[TM] MgLa2SiO6 (space group R-3): ΔEf = -3.3 eV per atom
[TM] ScTiPbN (space group P-6m2) (remark: doubtful: it includes the strain energy of another functional's geometry): E_rel (reference: P-3m1 ordering, 0% unlike pairs) = 13.88 meV/atom
[r²SCAN+D3(BJ)-ATM] C3H5N9 (space group P-1), +3% equibiaxial strain in (001): electron effective mass m* = 2.45 m_0
[r2SCAN] Hf5ZrC2 (space group C2): density of states within about 0.2 eV of the Fermi energy = 0.635 states/eV per atom
[r2SCAN] BaGe7P10 (space group P1): mean atomic volume = 22 A^3/atom
[r2SCAN] La2Ir4GePb3 (space group P-4m2): calculated bandgap = 0.0 eV
[PET-OMAD-S (machine-learned potential)] ScPd2Ga4 (space group R-3m), -2% uniaxial strain along [11-20]: mean atomic volume = 16 A^3/atom
[MS-B86bl] TiVS4 (space group P-3m1): density of states within about 0.2 eV of the Fermi energy = 0.287 states/eV per atom, degree of spin polarisation around EF = 76.76 %, maximum local spin moment = 1.233 Bohr magnetons